Calculated properties

Within r2SCAN meta-GGA, LaYCo [Immm] (remark: without LO-TO splitting) is found to have a top zone-centre optical mode of 179 cm⁻¹.

Ir₃WO₈ [Immm] was studied in BLYP (remark: doubtful: it includes the strain energy of another functional's geometry), where its formation energy equals -1.20 eV/atom.

Within HSE06 hybrid DFT, Sc₂InAlN₄ [R3m] (ε_biax = +0.75% in the (0001) plane) is found to have a calculated bandgap energy of 2.07 eV.

Within r2SCAN meta-GGA, MgZnHgO3 [P2/m] is found to have a volume per atom of 11.9 Å^3/atom.

Within r2SCAN meta-GGA, CaAg₂S₂ [P3̄m1] is found to have a CBM effective mass of 0.20 m0.

HfVSi2O7 [C2] (at 4.5 GPa) was studied in BEEF-vdW, where its maximum spin magnetic moment on a single atom equals 2.631 μB.

Nb4W [I4/m] (-0.75% biaxial strain in the (001) plane) was studied in MACE-MPA-0 (machine-learned potential), where its E(ε) − E(0) equals 1.258 meV atom⁻¹ and its mean biaxial stress (tension positive) equals -1.561 GPa.

Within HSE06 hybrid DFT, TaRh₂ [Cmcm] (ε_biax = -3.6% in the (010) plane) is found to have a D(E) averaged from about 0.2 eV below to about 0.2 eV above EF of 0.482 states/eV per atom, an E(ε) − E(0) of 53.28 meV atom⁻¹ and a mean biaxial stress (tension positive) of -15.93 GPa.